Simulation summary

r²SCAN ΔSCF on r²SCAN+rVV10 geometries gives a surface Ru atom (bonded to 9 Ru, and to C and Co of the adsorbate; level with the adsorbate-free surface's top heavy atom; one of 2 alike) beside reacted CoCp(CO)2 (split into C6H5CoO (on Ru) and CO (on Ru)) on adsorbate-free Ru(0001) (coverage = 0.99/nm2) (remark: its lab check passed, but had no case like this; other products may be lower) a Ru 3d5/2 core-level binding energy (CLBE, Fermi-level reference, aligned to one measured peak) of 279.69 eV, a ruthenium 3d5/2 core-electron binding energy shift (ΔCEBE) from the same level in the substrate of -0.30 eV, an initial-state part of BE(Ru 3d5/2) − BE(substrate Ru 3d5/2) of -0.27 eV and a final-state term of ΔEB(Ru 3d5/2) relative to the substrate peak of -0.03 eV.